Computed values

We ran HSE06 hybrid DFT on the strontium bismuth oxide Sr2Bi2O7 (Imma, no. 74) (+1% (010) biaxial strain, out-of-plane dimension fixed) (remark: without LO-TO splitting) and found that its ω_max(Γ) is 693 cm^-1.
When Pb2SnSSe2 (P-3m1, no. 164) is calculated with HSE06 hybrid DFT, the computed minimum vertical band gap is 0.442 eV.
We ran r2SCAN meta-GGA on the lanthanum yttrium vanadium oxide LaYV2O8 (I-4m2, no. 119) (6 GPa) and found that its relative change in volume ΔV/V0 is -4.248 %.
When MgScIrPt intermetallic (P4mm, no. 99) is calculated with r2SCAN meta-GGA, the formation energy per atom is -0.99 eV atom⁻¹.
We ran DFT-LDA on ordered Mg0.5Hg0.25Zn0.25Te (Pmm2, no. 25) and found that its computed Eg is 0.97 eV.
We ran r2SCAN meta-GGA on CaCu4In intermetallic (F-43m, no. 216) and found that its mean atomic volume is 15.5 A^3/atom.
We ran EAM (force field) on Ta3Mo2 intermetallic (R-3m, no. 166) and found that its min. optical phonon freq. at Γ (imag. as negative) is 117.5 cm^-1.
When Al2In2NSb3 (P3m1, no. 156) is calculated with LAK, the computed Eg is 0.00 eV.
When zinc silicon nitride (R-3m, no. 166) is calculated with r2SCAN meta-GGA, the computed Eg is 2.88 eV.
When ordered PbGe0.5Sn0.5 (Pmm2, no. 25) (1.5 GPa) is calculated with HSEsol, the electronic DOS in a window of about ±0.2 eV centered on the Fermi energy is 0.158 states/eV per atom.
We ran DFT (PBEsol) on the hafnium niobium germanide HfNbGe2 (Imm2, no. 44) and found that its bulk elastic modulus is 132 GPa.
When the magnesium mercury zinc selenide MgHgZnSe3 (P3m1, no. 156) (-1% (11-20) biaxial strain) is calculated with r2SCAN meta-GGA, the min. optical phonon freq. at Γ (imag. as negative) is 26.76 cm^-1.